Simulation summary

BaBiO6SnSr (space group F-43m) was studied in AM05 (remark: doubtful: it includes the strain energy of another functional's geometry), where its energy relative to the composition-weighted average of Ba2SnBiO6 and Sr2SnBiO6 in their Fm-3m forms equals 2.200 meV per atom.